Calculated properties

Within diffusion Monte Carlo on cohesion (with LDA's fixed nodes, against r²SCAN), CO2 (space group P42/mnm) is found to have a diffusion Monte Carlo correction to the cohesive energy of -0.05 eV atom⁻¹. AlSi2C2N (space group No. 186) was studied in diffusion Monte Carlo on cohesion (with LDA's fixed nodes, against r²SCAN), where its diffusion Monte Carlo correction to the cohesive energy equals 0.08 eV atom⁻¹. NaAlTe2 (space group No. 122) was studied in diffusion Monte Carlo on cohesion (with LDA's fixed nodes, against r²SCAN), where its diffusion Monte Carlo correction to the cohesive energy equals 0.10 eV atom⁻¹. KCaAsO4·8H2O (space group No. 38) was studied in diffusion Monte Carlo on cohesion (with LDA's fixed nodes, against r²SCAN+rVV10), where its diffusion Monte Carlo correction to the cohesive energy equals -0.05 eV atom⁻¹. Within diffusion Monte Carlo on cohesion (with LDA's fixed nodes, against r²SCAN), NaCaSb (space group No. 129) is found to have a diffusion Monte Carlo correction to the cohesive energy of -0.15 eV atom⁻¹. C8HS (space group No. 1) was studied in diffusion Monte Carlo on cohesion (with LDA's fixed nodes, against r²SCAN+rVV10), where its diffusion Monte Carlo correction to the cohesive energy equals -0.08 eV atom⁻¹. B6S (space group Pbcm) was studied in diffusion Monte Carlo on cohesion (with LDA's fixed nodes, against r²SCAN+rVV10), where its diffusion Monte Carlo correction to the cohesive energy equals -0.26 eV atom⁻¹. AlSbF8 (space group C2/c) was studied in diffusion Monte Carlo on cohesion (with LDA's fixed nodes, against r²SCAN), where its diffusion Monte Carlo correction to the cohesive energy equals 0.02 eV atom⁻¹. Within diffusion Monte Carlo on cohesion (with LDA's fixed nodes, against r²SCAN+rVV10), SbB2O3F3 (space group No. 2) is found to have a diffusion Monte Carlo correction to the cohesive energy of -0.10 eV atom⁻¹. cubic perovskite barium zirconate was studied in diffusion Monte Carlo on cohesion (with LDA's fixed nodes, against r²SCAN), where its diffusion Monte Carlo correction to the cohesive energy equals 0.02 eV atom⁻¹. Cs3SiSe3 (space group No. 12) was studied in diffusion Monte Carlo on cohesion (with LDA's fixed nodes, against r²SCAN), where its diffusion Monte Carlo correction to the cohesive energy equals 0.05 eV atom⁻¹. Within diffusion Monte Carlo on cohesion (with LDA's fixed nodes, against r²SCAN), beta-silicon nitride is found to have a diffusion Monte Carlo correction to the cohesive energy of 0.07 eV atom⁻¹. Within diffusion Monte Carlo on cohesion (with LDA's fixed nodes, against r²SCAN), Be4AlO4N (space group R-3m) is found to have a diffusion Monte Carlo correction to the cohesive energy of -0.16 eV atom⁻¹. Within diffusion Monte Carlo on cohesion (with LDA's fixed nodes, against r²SCAN), Cs2SiH6 (space group No. 225) is found to have a diffusion Monte Carlo correction to the cohesive energy of 0.06 eV atom⁻¹. Within diffusion Monte Carlo on cohesion (with LDA's fixed nodes, against r²SCAN), Y11Sb5O28 (space group Pm) is found to have a diffusion Monte Carlo correction to the cohesive energy of 0.09 eV atom⁻¹. Be4Al4C5 (space group No. 164) was studied in diffusion Monte Carlo on cohesion (with LDA's fixed nodes, against r²SCAN), where its diffusion Monte Carlo correction to the cohesive energy equals -0.15 eV atom⁻¹. Within diffusion Monte Carlo on cohesion (with LDA's fixed nodes, against r²SCAN), orthorhombic Ca2Si (space group Pnma) is found to have a diffusion Monte Carlo correction to the cohesive energy of -0.22 eV atom⁻¹. B3N3I2 (space group No. 5) was studied in diffusion Monte Carlo on cohesion (with LDA's fixed nodes, against r²SCAN+rVV10), where its diffusion Monte Carlo correction to the cohesive energy equals -0.06 eV atom⁻¹. silicon tetrafluoride (space group No. 60) was studied in diffusion Monte Carlo on cohesion (with LDA's fixed nodes, against r²SCAN), where its diffusion Monte Carlo correction to the cohesive energy equals 0.06 eV atom⁻¹. CaCl2F8 (space group No. 124) was studied in diffusion Monte Carlo on cohesion (with LDA's fixed nodes, against r²SCAN), where its diffusion Monte Carlo correction to the cohesive energy equals -0.26 eV atom⁻¹. Within diffusion Monte Carlo on cohesion (with LDA's fixed nodes, against r²SCAN), Al(IO3)F2 (space group No. 173) is found to have a diffusion Monte Carlo correction to the cohesive energy of -0.08 eV atom⁻¹. rock-salt CaS (space group Fm-3m) was studied in diffusion Monte Carlo on cohesion (with LDA's fixed nodes, against r²SCAN), where its diffusion Monte Carlo correction to the cohesive energy equals -0.14 eV atom⁻¹. Within diffusion Monte Carlo on cohesion (with LDA's fixed nodes, against r²SCAN), strontium bromide (space group No. 136) is found to have a diffusion Monte Carlo correction to the cohesive energy of 0.04 eV atom⁻¹. boron oxide-II was studied in diffusion Monte Carlo on cohesion (with LDA's fixed nodes, against r²SCAN), where its diffusion Monte Carlo correction to the cohesive energy equals -0.02 eV atom⁻¹. magnesium orthosilicate (space group No. 227) was studied in diffusion Monte Carlo on cohesion (with LDA's fixed nodes, against r²SCAN+rVV10), where its diffusion Monte Carlo correction to the cohesive energy equals -0.18 eV atom⁻¹. Within diffusion Monte Carlo on cohesion (with LDA's fixed nodes, against r²SCAN), LiBe2AlP2Se (space group No. 173) is found to have a diffusion Monte Carlo correction to the cohesive energy of -0.12 eV atom⁻¹. BABF (space group No. 190) was studied in diffusion Monte Carlo on cohesion (with LDA's fixed nodes, against r²SCAN), where its diffusion Monte Carlo correction to the cohesive energy equals 0.00 eV atom⁻¹. Within diffusion Monte Carlo on cohesion (with LDA's fixed nodes, against r²SCAN), Ca(ClO4)2 (space group P-3) is found to have a diffusion Monte Carlo correction to the cohesive energy of -0.20 eV atom⁻¹. Within diffusion Monte Carlo on cohesion (with LDA's fixed nodes, against r²SCAN), BaSiN2 (space group No. 64) is found to have a diffusion Monte Carlo correction to the cohesive energy of -0.04 eV atom⁻¹. MgSc4ON4 (space group I4/m) was studied in diffusion Monte Carlo on cohesion (with LDA's fixed nodes, against r²SCAN), where its diffusion Monte Carlo correction to the cohesive energy equals -0.10 eV atom⁻¹. aluminum arsenate (space group No. 152) was studied in diffusion Monte Carlo on cohesion (with LDA's fixed nodes, against r²SCAN+rVV10), where its diffusion Monte Carlo correction to the cohesive energy equals -0.03 eV atom⁻¹. Na2BaBeI6 (space group No. 36) was studied in diffusion Monte Carlo on cohesion (with LDA's fixed nodes, against r²SCAN), where its diffusion Monte Carlo correction to the cohesive energy equals 0.05 eV atom⁻¹.